Simulation summary

hcp Ru (0001), 10.6 Å film by DFT-r2SCAN → work function 5.0 eV; vs observed: work function 5.4 eV (hcp, single crystal, (0001) face)